Computed values

Ba2AlGa3Se8 (Pm) by PBEsol => directionally averaged hole effective mass (harmonic mean) 0.793 m0, arithmetic mean of the Voigt and Reuss shear moduli 16.62 GPa, E_VRH 42.08 GPa, maximum zone-centre phonon frequency ω_max of the modelled cell 380.4 cm-1, mixing energy relative to BaGa₂Se₄ and BaAl₂Se₄ in the Cccm structure 0.542 meV per atom, isotropic Poisson ratio (VRH) 0.266
ZnSnSbP (Cc) by r2SCAN => directionally averaged hole effective mass (harmonic mean) 0.097 m0, maximum zone-centre phonon frequency ω_max of the modelled cell 323.6 cm-1, mixing energy relative to ZnSnP₂ and ZnSnSb₂ in the I4̄2d structure 26.77 meV per atom
CdSnTeO6 (P312) by BEEF-vdW => directionally averaged hole effective mass (harmonic mean) 4.322 m0, arithmetic mean of the Voigt and Reuss shear moduli 42.84 GPa, E_VRH 112.5 GPa, elastic modulus C11 224.2 GPa, elastic modulus C12 109.7 GPa
CsTlIn2Br4 (P2/m) by MS2 (remark: doubtful) => directionally averaged hole effective mass (harmonic mean) 1.360 m0
monoclinic Au₂Al₂SSe₃ (C2, #5) by r2SCAN+D3(BJ)-ATM => directionally averaged hole effective mass (harmonic mean) 1.068 m0
Na2InScSeS3 (Pm) by AM05 => directionally averaged hole effective mass (harmonic mean) 0.476 m0
monoclinic MoTeSe (Cm, #8) by rVV10 => directionally averaged hole effective mass (harmonic mean) 1.240 m0, arithmetic mean of the Voigt and Reuss shear moduli 25.57 GPa, E_VRH 63.97 GPa, maximum zone-centre phonon frequency ω_max of the modelled cell 299.9 cm-1, isotropic Poisson ratio (VRH) 0.251
CaSn2Te3 (P-3m1) by TM => directionally averaged hole effective mass (harmonic mean) 0.129 m0
NiAl2S4 (C2/m) by BEEF-vdW => directionally averaged hole effective mass (harmonic mean) 1.134 m0, largest atomic spin magnetic moment 1.251 μB
triclinic LiCuGa₂Se₃S (P1, #1) by r2SCAN => directionally averaged hole effective mass (harmonic mean) 0.529 m0, maximum zone-centre phonon frequency ω_max of the modelled cell 396.9 cm-1, mixing energy relative to LiCuGa₂Se₄ and LiCuGa₂S₄ in the I4̄ structure 3.356 meV per atom
orthorhombic ZnGaAsO (Pca2₁, #29) by AK13 => directionally averaged hole effective mass (harmonic mean) 1.492 m0
rhombohedral CsZnSb (R3m, #160) by r2SCAN => directionally averaged hole effective mass (harmonic mean) 0.117 m0
tetragonal AuLi₂PSe₄ (I4̄2m, #121) by PBEsol+D4 => directionally averaged hole effective mass (harmonic mean) 0.930 m0, maximum zone-centre phonon frequency ω_max of the modelled cell 420.1 cm-1
tetragonal GaNbO₄ (gallium niobate) (I4̄, #82) by PBEsol (remark: doubtful) => directionally averaged hole effective mass (harmonic mean) 3.825 m0, elastic modulus C11 82.63 GPa, elastic modulus C12 35.44 GPa, elastic modulus C13 51.65 GPa, elastic modulus C33 75.95 GPa, isotropic Poisson ratio (VRH) 0.367
monoclinic Mg₂PbSnSe₄ (P2/m, #10) by r2SCAN => directionally averaged hole effective mass (harmonic mean) 0.273 m0
RbNaTeBr6 (P312) by LDA (remark: doubtful: it relaxed to a cell whose proportions differ from the given one's by over 8%) => directionally averaged hole effective mass (harmonic mean) 3.050 m0